* Ga3Al4N7 in R3m, rhombohedral: GGA-PBEsol hole mass (harmonic mean over directions) 0.659 m_e, shear modulus (Hill average) 112.3 GPa, Young's modulus (Hill average) 282.9 GPa, elastic constant C11 382.8 GPa, elastic constant C12 119.5 GPa
* Ir2Cu2Ni in R-3m, on the lattice of Ir2Cu2Pd: HSE06 lowest optical phonon at the zone centre (negative if imaginary) 61.79 cm⁻¹
* Ba2TeI2 in R-3m, rhombohedral: GLLB-SC hole mass (harmonic mean over directions) 0.876 m_e
* ordered Ti0.25Hf0.75S0.25Se1.75 in P3m1, trigonal: rVV10 shear modulus (Hill average) 22.98 GPa, Young's modulus (Hill average) 56.96 GPa, elastic constant C11 112.0 GPa, elastic constant C12 24.53 GPa, elastic constant C13 12.55 GPa, elastic constant C33 42.68 GPa
* AgSn2 in R-3m, rhombohedral: MS2 (remark: doubtful: it includes the strain energy of another functional's geometry) formation energy 0.00 eV per atom
* cubic tricopper nitride: rev-vdW-DF2 calculated smallest direct gap 0.809 eV; vs experiment: Cu3N (Pm-3m): smallest direct gap = 1.9 eV (direct Tauc gap, N-rich film sputtered in N2+Ar at 5.0 Pa, surface oxidised, transmission)
* Sc2MnAuC in P4/mmm, tetragonal, at 4 GPa: HSE06 (remark: not the ground state) density of states within about 0.2 eV of the Fermi level 0.293 states/eV per atom, spin polarisation near the Fermi level 23.03 %, largest spin moment on one atom 3.598 μB
* LiAgCu in Imm2, orthorhombic, on the lattice of AuAgCu: GGA-PBEsol density of states within about 0.2 eV of the Fermi level 0.299 states/eV per atom, Drude plasma energy (mean over directions) 7.149 eV, resistivity times mean free path, ρλ (mean over directions) 9.703 10⁻¹⁶ Ω m²
* gallium(III) arsenate in Cmmm, orthorhombic: mBJ calculated band gap 2.82 eV
* 1T-GeS2 in P-3m1: RPA@r2SCAN energy relative to the I-42d structure 125.6 meV/atom
* MnCoP4 in P2/m: AM05 density of states within about 0.2 eV of the Fermi level 0.369 states/eV per atom, spin polarisation near the Fermi level -31.53 %, largest spin moment on one atom 0.501 μB
* ZnAgCu in I4mm, tetragonal: HSE06 volume 14.6 Å³ per atom
* CuHg2InTeS3 in P1, triclinic: r2SCAN+SOC formation energy -0.40 eV per atom
* Sc2HfN in Immm, orthorhombic, +2.4% biaxial strain in the (001) plane, other dimensions held: GGA-PBEsol lowest optical phonon at the zone centre (negative if imaginary) 146.1 cm⁻¹
* TaNb4CN4 in P3m1, trigonal: r²SCAN volume 11.0 Å³ per atom
* AgCu2I4 in P-42m, tetragonal, +1.2% biaxial strain in the (001) plane: PET-MAD-S 1.6 (machine-learned potential) (remark: without LO-TO splitting) highest zone-center phonon 159 cm⁻¹
* Ca3SnGe2Te6 in P1, triclinic: GGA-PBEsol mean distance from Sn to its 3 nearest neighbours 3.051 Å
* CsAlSi in P63/mmc: GGA-PBEsol volume 31.6 Å³ per atom
* TaGeSb in P4/nmm: HSE06 volume 18.9 Å³ per atom
* magnesium metastannate in R32, rhombohedral: GW (G0W0 from HSE06) calculated band gap 4.90 eV; vs experiment: MgSnO3 (phase not stated): optical gap = 3.38 eV (film, direct allowed, spray-deposited from 1:1 Mg:Sn solution, annealed at 500 C, Tauc plot)
* Ba2TaNbO6 in Fm-3m: rMS-RPBEl formation energy -2.71 eV per atom
* ordered CdS0.6Te0.4 in C2, monoclinic: r²SCAN calculated band gap 1.19 eV; vs experiment: CdS0.6Te0.4 (alloy): optical gap = 1.54 eV (film, direct allowed transition, Tauc plot)
* CsRb2At3 in P-3m1, +0.5% biaxial strain in the (0001) plane: r²SCAN static dielectric constant 5.1
* ReIn in P6/mmm, hexagonal: SevenNet-0 (machine-learned potential) volume 21.8 Å³ per atom
* ordered Ga1.5Al1.5BP4 in R3m, rhombohedral: PET-MAD-S 1.6 (machine-learned potential) lowest optical phonon at the zone centre (negative if imaginary) 49.67 cm⁻¹, mean lattice thermal conductivity at 300 K 24.97 W/(m K), lattice thermal conductivity across the c axis at 300 K 30.06 W/(m K), lattice thermal conductivity along the c axis at 300 K 14.79 W/(m K), mean lattice thermal conductivity at 300 K with a single isotope of each element 25.72 W/(m K)
* Ti6Al3C2N in Cm, monoclinic, +1.2% biaxial strain in the (010) plane: GGA-PBEsol volume 13.6 Å³ per atom
* tetragonal barium tungsten oxide, started as C2/c: GGA-PBEsol elastic Debye temperature 258.5 K
* ordered Cs0.75Rb0.25NaSe0.5Te0.5 in I4mm, tetragonal: PET-MAD-S 1.6 (machine-learned potential) volume 36.0 Å³ per atom
* Al2TeS in R3m: GGA-PBEsol formation energy -0.34 eV per atom
* zinc-blende MgSe in F-43m, +1% biaxial strain in the (110) plane: HSE06 calculated band gap 3.52 eV; vs experiment: unstrained MgSe (zinc blende, F-43m): band gap = 4.05 eV (300 K)
* Fe3GaAl2 in P4/mmm, tetragonal, -3.6% biaxial strain in the (001) plane: HSE06 (remark: doubtful: the cell isn't fully relaxed) density of states within about 0.2 eV of the Fermi level 0.303 states/eV per atom, spin polarisation near the Fermi level -54.90 %, largest spin moment on one atom 2.945 μB, energy relative to the unstrained cell 185.7 meV/atom, mean in-plane stress, positive in tension -3.516 GPa
* LaIn4AgS8 in R3m, rhombohedral: PET-OMAD-S (machine-learned potential) shear modulus (Hill average) 13.46 GPa, Young's modulus (Hill average) 37.69 GPa, highest zone-centre vibration of the computed cell 335.9 cm⁻¹, energy of mixing from La5AgS8 and In5AgS8 in the F-43m structure 38.30 meV/atom, Poisson's ratio (Hill average) 0.400, longitudinal speed of sound in a polycrystal 4.097 km/s